HSE06 gives a Ge dangling bond (backed by two Si and one Ge) with N in place of the Ge near the interface of SiO2 on relaxed Si0.25Ge0.75(001) (d_int = 0.9 Å (in Si0.25Ge0.75, from interface #1)) (remark: one site in one model; not checked against measurements) a passivation reaction energy (negative if exothermic) exchanging atoms with N2 molecules and Ge (Fermi level at mid-gap of Si0.25Ge0.75) of -0.25 eV.